## I + Hg system (two neutral atoms in free space), lowest-energy state found, zero impact parameter, as a function of c.m. collision energy
scalar-relativistic ωB97M-V results
remark: not checked against measurements
distance of closest approach (at 1 eV): 2.220 Å
distance of closest approach (at 3 eV): 2.070 Å
distance of closest approach (at 10 eV): 1.837 Å
distance of closest approach (at 30 eV): 1.583 Å
distance of closest approach (at 100 eV): 1.294 Å
distance of closest approach (at 300 eV): 1.043 Å